First-principles data

DFT-HSE06 run on hexagonal Ti2RhPtSi2 (space group No. 187) finished: volume = 14.1 Å³ per atom
DFT-r2SCAN run on monoclinic Sc3GaSe4Te2 (space group No. 5) finished: volume = 26.8 Å³ per atom
MS2 run on Mo2Si (space group P-3m1) finished: volume = 14.5 Å³ per atom
MS-PBEl run on Ti3Rh (space group Pm-3n) finished: volume = 15.7 Å³ per atom